Task: estimate the DFT (r2SCAN) result for Li3YSc2Se6 [No. 12].
Answer: 4d orbital population per Y atom (occupied states) 1.8, 3d orbital population per Sc atom (occupied states) 1.6, 4p orbital population per Se atom (occupied states) 4.9 and VBM-referenced center of mass of the occupied Se 4p partial DOS -2.05 eV

Q: What does r2SCAN+U+rVV10 give for RbCuInBr6 [No. 1]?
A: The 4p orbital population per Rb atom (occupied states) is 6.0, the VBM-referenced center of mass of the occupied Rb 4p partial DOS is -9.41 eV, the 3d orbital population per Cu atom (occupied states) is 9.5, the VBM-referenced center of mass of the occupied Cu 3d partial DOS is -3.29 eV, the 5s orbital population per In atom (occupied states) is 0.9 and the VBM-referenced center of mass of the occupied In 5s partial DOS is -5.85 eV.

Task: estimate the r2SCAN+rVV10 result for Ba2Hf3Se8 [C2/m].
Answer: 5p orbital population per Ba atom (occupied states) 6.0, VBM-referenced center of mass of the occupied Ba 5p partial DOS -12.50 eV, 5d orbital population per Hf atom (occupied states) 2.6, 4p orbital population per Se atom (occupied states) 4.8 and VBM-referenced center of mass of the occupied Se 4p partial DOS -2.00 eV

Task: estimate the r2SCAN+rVV10 result for NpO2Br2 [I4/mmm].
Answer: 4p orbital population per Br atom (occupied states) 5.1 and VBM-referenced center of mass of the occupied Br 4p partial DOS -1.00 eV

Task: estimate the r2SCAN+rVV10 result for C16H18N2O9 [No. 1].
Answer: 2p orbital population per C atom (occupied states) 2.6, VBM-referenced center of mass of the occupied C 2p partial DOS -5.10 eV, 1s orbital population per H atom (occupied states) 0.5, VBM-referenced center of mass of the occupied H 1s partial DOS -6.78 eV, 2p orbital population per O atom (occupied states) 4.8 and VBM-referenced center of mass of the occupied O 2p partial DOS -3.96 eV

Task: estimate the DFT (r2SCAN) result for K2Li4SbAs [No. 25].
Answer: 4s orbital population per As atom (occupied states) 1.7, VBM-referenced center of mass of the occupied As 4s partial DOS -9.48 eV, 4p orbital population per As atom (occupied states) 4.9 and VBM-referenced center of mass of the occupied As 4p partial DOS -1.35 eV

Task: estimate the DFT (r2SCAN) result for Mg2FeRh3 [P4/mmm].
Answer: 3d orbital population per Fe atom (occupied states) 6.4, E_F-referenced center of mass of the occupied Fe 3d partial DOS -3.75 eV, 4d orbital population per Rh atom (occupied states) 8.7 and E_F-referenced center of mass of the occupied Rh 4d partial DOS -2.18 eV

Task: estimate the DFT (r2SCAN) result for Sc2OSe2 [No. 12].
Answer: 3d orbital population per Sc atom (occupied states) 1.4, VBM-referenced center of mass of the occupied Sc 3d partial DOS -2.97 eV, 2p orbital population per O atom (occupied states) 4.9, VBM-referenced center of mass of the occupied O 2p partial DOS -3.96 eV, 4p orbital population per Se atom (occupied states) 4.8 and VBM-referenced center of mass of the occupied Se 4p partial DOS -2.16 eV